First-principles data

Crystal	System	Theory	Remark	Result
the gas-phase reaction Rh(Me-amd)(CO)2 → Rh(Me-amd)(CO) + CO	Me-amd: N,N'-dimethylacetamidinate	ωB97M-V//PBE0-D3(BJ)	not checked against measurements	heat of reaction, ΔH, at 298 K 198.1 kJ mol⁻¹
gaseous Ti(CH3)Cl3	10 Pa in 100 Pa of N2	unimolecular rate theory on ωB97M(2)//PBE0-D3(BJ)	the same calculation in ωB97M-V missed its lab check on main-group rates	decadic logarithm of the maximum total rate coefficient for single-step unimolecular decomposition in s⁻¹ at 100 °C -13.3; decadic logarithm of the maximum total rate coefficient for single-step unimolecular decomposition in s⁻¹ at 200 °C -7.0; decadic logarithm of the maximum total rate coefficient for single-step unimolecular decomposition in s⁻¹ at 300 °C -3.1; decadic logarithm of the maximum total rate coefficient for single-step unimolecular decomposition in s⁻¹ at 400 °C -0.6; temperature at which the upper bound on the total single-step unimolecular decomposition rate constant reaches 0.01 s⁻¹ 340 °C